First-principles data

Compound	Symmetry	Case	Method	Mean nearest-neighbour distance [Å]	Smallest first-neighbour distance of hafnium [Å]	Maximum first-shell bond length around hafnium [Å]
HfSiC2	P63mc, #186	+1.6% biaxial strain in the (0001) plane, other dimensions held	DFT (PBEsol)	1.962	2.093	2.240